Simulation summary

Crystal; Space group; Functional; Remark; Result
Rb2NaBr3; C2/c; r2SCAN+rVV10 shifted to the HSE06 gap; -; "n∞ 1.63; electronic contribution to the dielectric constant 2.65; n at 589 nm 1.65; long-wavelength Δn 0.005; birefringence (λ = 589 nm) 0.005; Abbe value 37"
C12H19Cl3O2; P2_1; r2SCAN+rVV10; -; "stiffness matrix element C44 4.9 GPa; stiffness matrix element C55 7.9 GPa; stiffness matrix element C66 6.7 GPa; stiffness matrix element C15 -4.4 GPa; stiffness matrix element C25 1.1 GPa; stiffness matrix element C35 2.7 GPa"
TiAuGaAl; Pmmm; r²SCAN; metallic, and in good metals electrons carry most of the heat; "Pugh's ratio B/G 2.15; longitudinal sound velocity vL 4.92 km s⁻¹; shear-wave speed cs 2.64 km s⁻¹; mean sound speed 2.95 km s⁻¹; Debye temperature (ΘD) 350 K; minimal lattice thermal conductivity (k_min) 0.90 W m-1 K-1"
Cs4AgSb2Cl12; R-3m; r2SCAN+rVV10; -; formation energy per atom -1.65 eV per atom
La2Cu3ZnSn4; P-4m2; r²SCAN; -; mass per unit volume 7.67 g/cm^3
KAmS2; R-3m; r2SCAN+rVV10; -; formation energy per atom -1.90 eV per atom
NiCo3Cr8S16; R3m; r²SCAN; -; "per-atom electron population of the occupied Ni(3d) states 8.4; VBM-referenced center of mass of the occupied Ni 3d partial DOS -2.76 eV; per-atom electron population of the occupied Co(3d) states 7.4; VBM-referenced center of mass of the occupied Co 3d partial DOS -2.52 eV; per-atom electron population of the occupied Cr(3d) states 4.7; VBM-referenced center of mass of the occupied Cr 3d partial DOS -2.23 eV"
Ca2CuAu4Si3; P-4m2; r²SCAN; -; "ε2^inter(0.5 eV) 63; ε2^inter(0.75 eV) 37; ε2^inter(1 eV) 22; ε2^inter(1.25 eV) 15; ε2^inter(1.5 eV) 17; ε2^inter(2 eV) 13"
La4Te3; C2/m; r2SCAN+rVV10; -; net magnetization 0.00 μ_B/atom
TaVMoFe; F-43m; r²SCAN; -; "average Bader charge of Ta 0.57 e; average Bader charge of V 0.82 e; average Bader charge of Mo -0.77 e; average Bader charge of Fe -0.62 e"
Cs8Ta6O19; I4/m; r²SCAN; -; electron effective mass m* 0.78 m_e
Bi3Zn2Ta3O14; R-3m; r²SCAN; -; average volume per atom 12.8 Å^3/atom
PrCr2Al20; Fd-3m; r²SCAN; 4f moments left out; "slope of ln(magnetic moment) vs. ln(volume) 3.01; bulk modulus 91.4 GPa"
La2IrSn; P21/m; r²SCAN; -; "intraband plasma frequency 2.49 eV; rms Fermi velocity ⟨v_F²⟩^(1/2) 2.93 ×10⁵ m/s; electrical resistivity times electron MFP 26.7 ×10⁻¹⁶ Ω m²; minimum unscreened plasma frequency 1.81 eV; largest principal value of ωp 3.30 eV; resistivity × MFP along the best axis 17.4 ×10⁻¹⁶ Ω m²"
BaCuBr4; I-4m2; r2SCAN+rVV10; -; net magnetization 0.00 μ_B/atom
LaFeF6; Fm-3m; r2SCAN+U; -; "ΔE_hull 99 meV atom⁻¹; mass per unit volume 3.29 g/cm^3"
Sc2SiSe; R-3m; r²SCAN; -; ρλ along the worst axis 50.6 ×10⁻¹⁶ Ω m²
Co3Si; P6_3/mmc; r²SCAN; -; "cobalt electric field gradient (Vzz) 5.58 ×10²¹ V/m²; ηQ(Co) 0.77; magnitude of the Co quadrupole coupling constant 56.7 MHz; highest pure quadrupole resonance frequency of cobalt 11.4 MHz; silicon electric field gradient (Vzz) -0.67 ×10²¹ V/m²; ηQ(Si) 0.00"
Rb2ThI4Cl2; C2/m; r2SCAN+rVV10; -; "rubidium electric field gradient (Vzz) -1.44 ×10²¹ V/m²; ηQ(Rb) 0.55; magnitude of the Rb quadrupole coupling constant 4.64 MHz; highest pure quadrupole resonance frequency of rubidium 2.43 MHz; thorium electric field gradient (Vzz) -30.1 ×10²¹ V/m²; ηQ(Th) 0.07"
Pt8In2As; P4/mmm; r²SCAN; -; "Pt 5d PDOS at EF (states/eV/Pt atom) 0.58; In 5s PDOS at EF (states/eV/In atom) 0.11; In 5p PDOS at EF (states/eV/In atom) 0.073; As 4s PDOS at EF (states/eV/As atom) 0.009; As 4p PDOS at EF (states/eV/As atom) 0.17"
NaScTe4; P4/nbm; HSE; -; theoretical energy band gap 0.33 eV
BaVN2; Cmce; r²SCAN; -; "magnitude of the V quadrupole coupling constant 7.53 MHz; highest pure quadrupole resonance frequency of vanadium 1.49 MHz"
RbSrSnSe3; Cmcm; r2SCAN+rVV10; -; "magnitude of the Sr quadrupole coupling constant 18.8 MHz; highest pure quadrupole resonance frequency of strontium 3.08 MHz; tin electric field gradient (Vzz) 12.4 ×10²¹ V/m²; ηQ(Sn) 0.43"
Ir3Zn2Si; Cmmm; r²SCAN; -; "volume-normalized absorption cross section of a small nanosphere in water (400–700 nm) 15 μm²/μm³; volume-normalized absorption cross section of a small nanosphere in water (700–1350 nm) 8.1 μm²/μm³"